First-principles data

| formula | symmetry | system | method | remark | result |
|---|---|---|---|---|---|
| orthorhombic zirconium niobium phosphide (ZrNbP) | Pnma | +2.4% biaxial strain in the (001) plane | PET-MAD-S 1.6 (machine-learned potential) | - | strain-induced change in total energy 17.72 meV per atom; half-trace of the in-plane stress tensor (compression negative) 6.659 GPa |
| monoclinic ordered CdS₀.₇₅Se₀.₂₅ | C2/m | -1.5% biaxial strain in the (001) plane, other dimensions held | DFT-r2SCAN | doubtful | strain-induced change in total energy 6.411 meV per atom |
| monoclinic Li₆S₂HI | C2 | +3% biaxial strain in the (001) plane, other dimensions held | DFT-PBEsol | doubtful | strain-induced change in total energy 6.148 meV per atom |
| Zn₂PBr | - | 2D form, -0.75% uniaxial strain along a shortest lattice vector | PET-OMAD-S (machine-learned potential) | - | strain-induced change in total energy 0.320 meV per atom; uniaxial stress (tension positive) -0.398 N/m |
| trigonal GeTi₃O₈ | P312 | -4.5% uniaxial strain along [0001] | PET-OMat-S+D3(BJ) (machine-learned potential) | - | strain-induced change in total energy 9.713 meV per atom; uniaxial tensile stress (negative in compression) -2.946 GPa |
| orthorhombic hafnium tin oxide (HfSnO₄) | Cmmm | +2.4% biaxial strain in the (001) plane, other dimensions held | DFT-PBE | - | strain-induced change in total energy 16.68 meV per atom; half-trace of the in-plane stress tensor (compression negative) 8.456 GPa |
| cubic ordered CdTe₀.₇₅Se₀.₂₅ | P4̄3m | -0.5% biaxial strain in the (111) plane | bond-order (force field) | - | strain-induced change in total energy 0.390 meV per atom; half-trace of the in-plane stress tensor (compression negative) -0.380 GPa |
| Mg4Zn3O7 | Cm | +3% uniaxial strain along [001], other dimensions held | DFT-PBEsol | - | strain-induced change in total energy 8.121 meV per atom; uniaxial tensile stress (negative in compression) 9.396 GPa |
| orthorhombic magnesium zinc oxide (MgZn₂O₃) | Cmc2₁ | +3% biaxial strain in the (001) plane, other dimensions held | DFT-PBE | - | strain-induced change in total energy 18.34 meV per atom; half-trace of the in-plane stress tensor (compression negative) 7.685 GPa |
| monoclinic Fe-Ni compound Fe₅Ni₂ | C2/m | +2.4% biaxial strain in the (001) plane, other dimensions held | EAM (force field) | - | strain-induced change in total energy 17.37 meV per atom; half-trace of the in-plane stress tensor (compression negative) 9.624 GPa |
| rhombohedral nickel monoaluminide (NiAl) | R3̄m | +1.6% biaxial strain in the (0001) plane | EAM (force field) | - | strain-induced change in total energy 5.573 meV per atom; half-trace of the in-plane stress tensor (compression negative) 4.339 GPa |
| h-boron nitride | P6₃/mmc | -0.75% biaxial strain in the (0001) plane | DFT (LDA) | - | strain-induced change in total energy 3.742 meV per atom; half-trace of the in-plane stress tensor (compression negative) -8.932 GPa |
| monoclinic Ge₂SiN₄ | Cc | +1.12% shear strain between [010] and [001] | PET-OMat-S (machine-learned potential) | - | strain-induced change in total energy 0.435 meV per atom; shear component of the stress tensor 1.125 GPa |
| niobium molybdenum selenide (NbMoSe₄) | - | 2D form, +0.8% biaxial strain in its plane | PET-MAD-S 1.6 (machine-learned potential) | - | strain-induced change in total energy 1.420 meV per atom; average in-plane stress (tensile positive) 0.831 N/m |
| tetragonal silver perrhenate (AgReO₄) | I4₁/a | +3.6% biaxial strain in the (100) plane, other dimensions held | DFT-PBEsol | - | strain-induced change in total energy 9.490 meV per atom; half-trace of the in-plane stress tensor (compression negative) 3.235 GPa |
| WS3 | Pm-3m | +4.5% biaxial strain in the (001) plane, other dimensions held | GFN1-xTB (tight binding) | - | strain-induced change in total energy 77.14 meV per atom; half-trace of the in-plane stress tensor (compression negative) 9.347 GPa |